Within harmonic phonons (r2SCAN+U, with PBEsol+U's Born charges), Fe2O3 in C2/m, No. 12 (element: Fe) is found to have a one-dimensional root-mean-square displacement of iron at 0 K from r2SCAN+U of 0.0405 Å and a one-dimensional root-mean-square displacement of iron at 298 K from r2SCAN+U of 0.078 Å.

Within r2SCAN+rVV10, HfBaTe3 in Pnma, No. 62 is found to have a compression modulus of 49 GPa.

Within r2SCAN, ZnPdAs in F-43m, No. 216 is found to have a logarithmic moment ω_log of the Eliashberg spectral function at the r2SCAN level of 4.5 meV, a λ_L (clean limit, r2SCAN) of 50 nm, a r2SCAN superconducting coherence length in the clean limit of 58 nm, a Fermi-surface variation of the superconducting energy gap Δ calculated with r2SCAN of 17 % and a twice the first moment of the Eliashberg function α²F(ω) in r2SCAN of 123 meV².

Within r2SCAN, a (011)-oriented Sn2TiPb4TeO13 surface in P2_1, No. 4 is found to have an E_surf of 0.92 J m⁻².

Within r2SCAN, TlBaLaSi3O9 in P-1 is found to have a formation energy from the elements of -3.04 eV per atom.

Within strained cells' stresses (r2SCAN), beta-PtI2 in P2_1/c, No. 14 is found to have a longitudinal (P-wave) modulus fed into AMSET of 21 GPa.

ZnSiAs2 in P-4m2, No. 115 (temperature: 300) was studied in r2SCAN+rVV10, where its phonon thermal conductivity along the c axis at 300 K from r2SCAN Boltzmann transport calculations equals 23.49 W/mK. Experiment gives ZnSiAs2 (I-42d) a thermal conductivity of 14 W/(m K) (298 K).

P2S3 in P2_1, No. 4 was studied in r2SCAN+rVV10, where its atomic volume equals 23.7 Å³ per atom.

BiIn2La2Sb3 in Pm, No. 6 was studied in r2SCAN+rVV10, where its ρ equals 7.52 g/cm3, its signed distance to the hull of all other phases (positive above) equals 12 meV/atom, its cohesive energy equals 3.90 eV per atom and its Fermi-level density of states equals 0.24 per eV per atom.

Within r2SCAN+U, Mo2Tm2O7 in P1, No. 1 is found to have a percentage of the positive CTE contribution offset by negative-Grüneisen modes at 300 K (r2SCAN+U) of 36 % and a mean linear CTE at 300 K (r2SCAN+U, full QHA) of 3.1 ppm/K.

Within r2SCAN, AlTbB4 in Pbam, No. 55 is found to have a ρ of 6.19 g/cm3, a signed distance to the hull of all other phases (positive above) of 15 meV/atom and a Fermi-level density of states of 0.09 per eV per atom.

Ag2CuTaTe4 in P-42m was studied in r2SCAN, where its rigidity modulus equals 13 GPa and its Young modulus equals 33 GPa.

Within HSE06, PbGeO4 in I41/a is found to have a theoretical electronic band gap of 1.16 eV.

Hf2Zr2C3Cl2 in P-3m1 (gap: HSE06) was studied in r2SCAN+D4, with independent particles, where its thickness giving an optical density (OD) of 3 at a wavelength of 193 nm equals 80 nm, its thin-film refractive index (n) at λ = 193 nm equals 2.17 and its extinction coefficient κ of the film at a wavelength of 193 nm equals 1.31.

Mn2La2O7 in Fd-3m, No. 227 (temperature: 300) was studied in Boltzmann equation in PET-OMat, on a structure that the potential relaxed and DFT didn't, where its Tr(κ_L)/3 at 300 K (BTE, ML interatomic potential) equals 4.74 W/mK, its maximum directional lattice thermal conductivity κ_lat at T = 300 K (BTE with MLIP force constants) equals 4.74 W/mK, its LTC in the most thermally resistive direction at 300 K from the phonon Boltzmann equation with MLIP force constants equals 4.74 W/mK, its lattice thermal conductivity anisotropy ratio κ_max/κ_min at 300 K (BTE, machine-learned potential) equals 1.00, its directionally averaged lattice thermal conductivity κ_L of the isotopically pure crystal at 300 K from the phonon BTE with an ML potential equals 4.75 W/mK and its mean ratio of phonon linewidth to phonon frequency at 300 K from the Boltzmann equation with MLIP force constants equals 2.33 %.

Within AMSET without the carriers' screening of phonons (r2SCAN's bands fitted to HSE06's, with spin-orbit coupling), AgAlGeTe4 in I-4 (temperature: 600, bands: hse06, carriers: holes, doping: 19) is found to have a p-type carrier mobility at 600 K computed with AMSET of 89 cm²/Vs, an AMSET-calculated p-type mobility at 600 K along the axis with the second-highest mobility of 99 cm²/Vs, a fraction of hole scattering due to polar phonons in the pure crystal at 600 K of 90 %, an intrinsic hole–polar-phonon scattering rate at 600 K of 43.2 per ps, an AMSET carrier mobility at a p-type doping level of 10¹⁹ cm⁻³ and T = 600 K of 59 cm²/Vs and a hole conductivity σ_p from AMSET (10¹⁹ holes/cm³, 600 K) of 94 S/cm.